DFT-r2SCAN run on sanmartinite (ZnWO4), Zr incorporated on the W sublattice (Zr_W), 1 out of 8 finished: total spin moment per cell = 2 Bohr magnetons, maximum atom-resolved spin moment = 0.344 Bohr magnetons